formula  symmetry  case  theory  remark  result
heavily doped InGaZnO4 (R3m) in which 1.4×10²¹ rhenium atoms per cm³ replace 11.1% of the gallium atoms  -  crystal with Ga and Zn in separate layers, periodic array of neutral dopants, at the undoped r2SCAN lattice, site symmetry m, no spin-orbit coupling  HSE06 on r²SCAN geometries  not checked against measurements; another form is close in energy, and other methods may prefer it  calculated ⟨E_IB⟩ − E_V of the lowest majority-spin gap impurity band 1.41 eV; calculated bottom of the lowest-lying majority-spin impurity band within the bandgap, relative to the VBM 1.39 eV; calculated E_top − E_VBM of the lowest majority-spin in-gap impurity band 1.41 eV; electron occupancy of the lowest spin-up (majority) impurity band in the gap 100 %; PDOS weight on Re of the lowest majority-spin in-gap impurity state 66 %; fraction on the neighbours of Re of the lowest majority-spin impurity band in the gap 22 %
amorphous In-Ga oxide (In:Ga = 1:2)  -  O atom (bonded to 1 In and 2 Ga at 1.89 to 2.11 Å) (the lower in coupling of 2 such), defect-free, quenched sample 5  LAK on r²SCAN geometries  such values missed their lab check; a learned potential made the glass  C_Q(¹⁷O) 3.34 MHz
zinc-blende gallium monoarsenide  -  N–As complex (N_{As}–As_{Ga}), charge 0, C3v symmetry  PBEsol at r²SCAN's lattice  -  mean N–Ga distance over 3 neighbors of the defect N atom in a 64-site cell with one k-point 1.935 Å
transition state of the gas-phase protolysis MoH2(EtCp)2 + N2H4 → MoH(NH2NH)(EtCp)2 + H2  -  singlet path  ωB97X-D3(BJ)  -  d(H–H) of the forming bond 1.57 Å; Mayer bond order (MBO) of the H–H bond being formed 0.20
the gas-phase protolysis RuCl4 + (CH3)2NNH2 → Ru(CH3N(CH3)NH)Cl3 + HCl  -  -  ωB97X-D3(BJ)  a ground state's spin is unsure  length of the newly formed Ru–N bond in the first product 1.90 Å; Mayer bond order between the newly bonded Ru and N atoms in the first product 1.46; Hirshfeld stockholder charge on the first product's ruthenium atom 0.49 e
wurtzite gallium mononitride  #186  Li–Be complex (Li_{i}–Be_{Ga}), in its lowest form at each charge  HSE06  not checked against measurements  minimum principal component of the elastic dipole tensor for q = 0 (positive = expansive) -5.8 eV; intermediate eigenvalue of the elastic dipole tensor in charge state 0 (positive for lattice expansion) -3.9 eV; largest principal value of the elastic dipole tensor in charge state 0 (positive for lattice expansion) -2.1 eV
2×1-reconstructed Ge(100) slab with both atoms of every dimer singly H-terminated  -  C atom (in C2H5; bonded to 3 H and C) of the adsorbed product of the step Ge-H* + ZnEt2 → Ge-Et* + ZnHEt, coverage 0.78 per nm²  HSE06 ΔSCF on r²SCAN+rVV10 geometries  not checked against measurements; the product may have lower forms  C 1s XPS binding-energy shift relative to C bonded to 3 H and C in gaseous diethylzinc (DEZ) -1.06 eV
Na at the Σ5 (310)[001] symmetric tilt grain boundary in fcc Cu  -  one solute atom per 0.81 nm²  r²SCAN  only its sign was checked against measurements  Rice-Wang strengthening energy per solute atom (positive = strengthening, negative = embrittling), solute in its most stable site on either fracture surface -1.46 eV; change in ideal work of separation per area, solute in its most stable free-surface site on either side -0.29 J/m^2